unfunctionalized (10$\bar{1}$0) face of ZnO in the wurtzite structure, surface Zn atom (bonded to 3 O, and to Cl of the adsorbate; level with the adsorbate-free surface's top heavy atom; one of 4 alike) beside the adsorbed product of the step HfCl4 → HfCl3* + Cl*, coverage 0.75 per nm² | HSE06 ΔSCF on r2SCAN+rVV10 geometries (remark: its lab check passed, but had no case like this; its calibration, in a metal, may not carry over; the product may have lower forms) | core-level Zn 2p3/2 binding energy (from the vacuum level of the adsorbate-free surface, calibrated to one measured line): 1026.58 eV
bare a-InGaZnO$_{4}$, surface Zn atom (bonded to 3 O, and to Cl of the adsorbate; 1.7 Å below the adsorbate-free surface's top heavy atom) beside reacted SiH2Cl2 (split into ClH2Si (on O and Zn) and Cl (on Ga)), coverage 0.86 per nm² | r2SCAN ΔSCF on r2SCAN+rVV10 geometries (remark: its lab check passed, but had no case like this; one small patch, and a learned potential made the glass; its calibration, in a metal, may not carry over; other products may be lower) | core-level Zn 2p3/2 binding energy (from the vacuum level of the adsorbate-free surface, calibrated to one measured line): 1027.67 eV